tetragonal MgGeO2 (P4mm, no. 99) | DFT-LDA (remark: doubtful; without LO-TO splitting) | highest optical phonon frequency at Γ: 656 cm⁻¹